Computed values

compound	symmetry	system	method	remark	result
Sn₂CaS₄	Ama2	neutral tin-on-sulfur antisite (4-fold site), cell size N_atoms = 28	HSE06	-	calculated largest Eg near the Fermi energy 1.369 eV; calculated E_LUMO − E_HOMO 1.369 eV
SrBa₅S₅O	Cm	-	r2SCAN+D3(BJ)-ATM	-	ΔHf -2.5 eV/atom
NiAs-type BaO	P6₃/mmc	substitutional lutetium on the barium site, on 1 of 18 sublattice sites	HLE16	doubtful	net spin magnetization integrated over the cell 0.248 μB; largest local spin magnetic moment μ_spin 0.011 μB
PbF3	-	(001) film, about 9 Å thick	MVS	-	calculated energy band gap 3.1 eV
HfZrTaSe6	R3	sheet, 2 layers	LDA	-	work function φ 5.3 eV
Al₅Ni₃PtRu(110) surface	P4mm	film thickness 6.3 Å	HSE12	-	density of electronic states g(E) within roughly 0.2 eV on either side of the Fermi level 0.337 states/eV per atom
RuRb₂Cl₄Br₂	I4/mmm	-	AM05	-	net magnetic moment μ 0.2 μB per atom
CuAgSc₄	P4/mmm	-	r2SCAN+D3(BJ)	-	calculated energy band gap 0.0 eV
Cu₃Ag₂Pd₄	C2/m	-	r²SCAN	-	lattice parameter a 8.560 angstrom; unit cell dimension b 3.944 angstrom; lattice constant c 8.107 angstrom
Rb4KI5	Immm	neutral K interstitial, 30-atom cell, from the pure elements	GGA-PBEsol	-	formation enthalpy 1.6 eV
Mo₂HfO₈	P-3m1	2D sheet, 1-layer	LAK	doubtful: it includes the strain energy of another functional's geometry	ΔHf -2.7 eV/atom
SnHgCu₂S₂Se₂	C2	neutral tin-on-mercury antisite, 32-atom supercell, elemental reference states	r2SCAN+D3(BJ)+SOC	doubtful: it includes the strain energy of another functional's geometry	formation enthalpy 0.6 eV